DFT results

When H4PdSr2 (I4/mmm, #139) is calculated with DFT (r2SCAN), the elastic constant C13 is 22.50 GPa, the elastic constant C33 is 78.01 GPa, the elastic constant C44 is 13.88 GPa, the Poisson's ratio (Hill average) is 0.277, the longitudinal speed of sound in a polycrystal is 3.912 km/s and the transverse speed of sound in a polycrystal is 2.172 km/s.
We ran DFT-PBEsol on CdMgSeTe (R3m, #160) and found that its elastic constant C13 is 28.72 GPa, its elastic constant C33 is 66.03 GPa, its elastic constant C44 is 11.68 GPa, its Poisson's ratio (Hill average) is 0.353, its longitudinal speed of sound in a polycrystal is 3.604 km/s and its transverse speed of sound in a polycrystal is 1.717 km/s.
When BaLuTe2Br (P4/mmm) is calculated with DFT (r2SCAN), the elastic constant C13 is 14.05 GPa, the elastic constant C33 is 95.89 GPa, the elastic constant C44 is 14.04 GPa, the Poisson's ratio (Hill average) is 0.274, the longitudinal speed of sound in a polycrystal is 3.460 km/s and the transverse speed of sound in a polycrystal is 1.931 km/s.
When BeMg6Te7 (R3, #146) is calculated with DFT-PBEsol, the elastic constant C13 is 26.75 GPa, the elastic constant C33 is 65.06 GPa, the elastic constant C44 is 12.03 GPa, the Poisson's ratio (Hill average) is 0.343, the longitudinal speed of sound in a polycrystal is 3.815 km/s and the transverse speed of sound in a polycrystal is 1.865 km/s.
We ran DFT (r2SCAN) on NScTi2 (R-3m, #166) (on the lattice of Ti2GaN) and found that its elastic constant C13 is 116.8 GPa, its elastic constant C33 is 316.0 GPa, its elastic constant C44 is 40.32 GPa, its Poisson's ratio (Hill average) is 0.336, its longitudinal speed of sound in a polycrystal is 7.552 km/s and its transverse speed of sound in a polycrystal is 3.754 km/s.
When CdLi2MgSb2 (P-4m2, #115) is calculated with DFT (LDA), the elastic constant C13 is 30.43 GPa, the elastic constant C33 is 72.21 GPa, the elastic constant C44 is 30.78 GPa, the Poisson's ratio (Hill average) is 0.251, the longitudinal speed of sound in a polycrystal is 4.166 km/s and the transverse speed of sound in a polycrystal is 2.401 km/s.
When CGaTi2 (R3m, #160) is calculated with DFT-PBEsol, the elastic constant C13 is 66.74 GPa, the elastic constant C33 is 284.0 GPa, the elastic constant C44 is 100.1 GPa, the Poisson's ratio (Hill average) is 0.200, the longitudinal speed of sound in a polycrystal is 7.340 km/s and the transverse speed of sound in a polycrystal is 4.493 km/s.
We ran DFT-PBEsol on AuBiSr (P-6m2, #187) and found that its elastic constant C13 is 15.81 GPa, its elastic constant C33 is 55.88 GPa, its elastic constant C44 is 14.02 GPa, its Poisson's ratio (Hill average) is 0.317, its longitudinal speed of sound in a polycrystal is 2.824 km/s and its transverse speed of sound in a polycrystal is 1.462 km/s.
When MgSSe4Zn4 (I-4m2, #119) (on the lattice of CdZn4SSe4) is calculated with DFT-PBEsol, the elastic constant C13 is 48.00 GPa, the elastic constant C33 is 82.92 GPa, the elastic constant C44 is 32.91 GPa, the Poisson's ratio (Hill average) is 0.312, the longitudinal speed of sound in a polycrystal is 4.492 km/s and the transverse speed of sound in a polycrystal is 2.350 km/s.
When EuNi2Ga (P63/mmc) is calculated with DFT-PBEsol, the elastic constant C13 is 28.66 GPa, the elastic constant C33 is 91.97 GPa, the elastic constant C44 is 22.46 GPa, the largest spin moment on one atom is 6.644 μB, the Poisson's ratio (Hill average) is 0.284 and the longitudinal speed of sound in a polycrystal is 3.890 km/s.
We ran DFT (r2SCAN) on CaCoLa2O6 (R-3, #148) and found that its elastic constant C13 is 100.9 GPa, its elastic constant C33 is 255.8 GPa, its elastic constant C44 is 57.70 GPa, its largest spin moment on one atom is 0.797 μB, its Poisson's ratio (Hill average) is 0.329 and its longitudinal speed of sound in a polycrystal is 6.034 km/s.
When Fe3PtNi12 (P4/mmm) is calculated with DFT-PBEsol, the elastic constant C13 is 184.8 GPa, the elastic constant C33 is 315.6 GPa, the elastic constant C44 is 145.2 GPa, the largest spin moment on one atom is 2.885 μB, the Poisson's ratio (Hill average) is 0.299 and the longitudinal speed of sound in a polycrystal is 6.035 km/s.